First-principles data

Within r²SCAN, Mg2GaSbN4 (space group Pmn21) (at 300 K) is found to have a frequency below which phonons contribute 50% of κ_L in 100 nm grains of 119 cm^-1 and a frequency below which phonons contribute 90% of κ_L in 100 nm grains of 271 cm^-1.